compound, theory, remark, thermodynamic threshold energy at 0 K [eV]
gas-phase dissociative ionization e⁻ + SbCl2(SMe) → SbCl(SMe)⁺ + Cl + 2 e⁻, ωB97M-V//ωB97X-D3(BJ), not checked against measurements, 10.88
H⁻ production by DEA to gas-phase SiH(OH) with Si(OH) as the neutral fragment, CCSD(T)//ωB97X-D3(BJ), not checked against measurements, 2.43
gas-phase dissociative electron attachment e⁻ + GeCl2(OEt) → GeCl(OEt)⁻ + Cl, r2SCAN-D4//ωB97X-D3(BJ), not checked against measurements, 1.16
the gas-phase dissociative electron attachment e⁻ + HfFCl2 → HfFCl + Cl⁻, PBE0-D3(BJ)//ωB97X-D3(BJ), not checked against measurements, 1.74
gas-phase dissociative electron attachment e⁻ + AlH2(NHtBu) → AlH2 + NHtBu⁻, PBE0-D3(BJ)//ωB97X-D3(BJ), not checked against measurements, 3.55
electron-impact ion-pair formation from gas-phase W(C2H4)(CO)5 producing W(CO)5⁻ and C2H4⁺, B2GP-PLYP-D3(BJ)//ωB97X-D3(BJ), not checked against measurements, 9.62
gas-phase dissociative ionization e⁻ + MoMe2 → MoMe⁺ + CH3 + 2 e⁻, B2GP-PLYP-D3(BJ)//ωB97X-D3(BJ), not checked against measurements, 9.57
OH⁻ formation from VO(OH) by gas-phase DEA with loss of neutral VO, CCSD(T)//ωB97X-D3(BJ), not checked against measurements; some of this molecule's thresholds have a large triples correction, 2.78
the gas-phase dissociative ionization e⁻ + TiMe2 → TiMe⁺ + CH3 + 2 e⁻, r2SCAN-D4//ωB97X-D3(BJ), not checked against measurements, 9.13
the gas-phase dissociative electron attachment e⁻ + Zr(vinyl)Cl3 → Zr(vinyl)Cl2⁻ (rearranged) + Cl, r2SCAN-D4//ωB97X-D3(BJ), not checked against measurements, 2.77
F⁻ production by DEA to gas-phase FeF(CO)3 with Fe(CO)3 as the neutral fragment, r2SCAN-D4//ωB97X-D3(BJ), not checked against measurements; a ground state's spin is unsure, 0.90
the gas-phase dissociative ionization e⁻ + CoBr(CO) → CoBr + CO⁺ + 2 e⁻, ωB97M-V//ωB97X-D3(BJ), not checked against measurements; the double hybrid and the other functionals disagree, 15.74
"F⁻ formation from gaseous SiHF2 by electron-induced ion-pair dissociation, leaving SiHF⁺", PBE0-D3(BJ)//ωB97X-D3(BJ), not checked against measurements, 11.33
"e + SiFBrI2 → F + SiBrI2+ + 2e (dissociative ionization, gas phase)", B2GP-PLYP-D3(BJ)//ωB97X-D3(BJ), not checked against measurements, 13.42
Br⁻ production by DEA to gas-phase GaF2Br with GaF2 as the neutral fragment, CCSD(T)//ωB97X-D3(BJ), not checked against measurements, 0.34
electron-impact production of Br⁺ from gaseous SeBr with neutral Se and 2 free electrons in the final state, B2GP-PLYP-D3(BJ)//ωB97X-D3(BJ), not checked against measurements, 13.92
reaction TiCl3(OH)(g) + e⁻ → TiCl3⁺(g) + OH(g) + 2e⁻, PBE0-D3(BJ)//ωB97X-D3(BJ), not checked against measurements, 13.23
the gas-phase dissociative electron attachment e⁻ + TaCl4(NEt2) → TaCl4⁻ + NEt2, B2GP-PLYP-D3(BJ)//ωB97X-D3(BJ), not checked against measurements; a ground state's spin is unsure, 1.82
gas-phase dissociative ionization e⁻ + Nb(NtBu)H → Nb(NtBu) + H⁺ + 2 e⁻, ωB97M-V//ωB97X-D3(BJ), not checked against measurements, 16.34
O⁻ production by DEA to gas-phase PO2I with POI as the neutral fragment, PBE0-D3(BJ)//ωB97X-D3(BJ), not checked against measurements, 3.59
gas-phase ion-pair formation e⁻ + Nb(NtBu)H2 → Nb(NtBu)H⁺ + H⁻ + e⁻, B2GP-PLYP-D3(BJ)//ωB97X-D3(BJ), not checked against measurements, 8.90
gas-phase dissociative ionization e⁻ + NbO(OMe)2 → NbO(OMe)⁺ + OCH3 + 2 e⁻, PBE0-D3(BJ)//ωB97X-D3(BJ), not checked against measurements, 11.68
HfCl4⁻ formation through loss of neutral C2H4 in DEA to gaseous HfCl4(C2H4), B2GP-PLYP-D3(BJ)//ωB97X-D3(BJ), not checked against measurements, -0.84
gas-phase dissociative electron attachment e⁻ + RhMeF → RhF + CH3⁻, CCSD(T)//ωB97X-D3(BJ), not checked against measurements, 2.20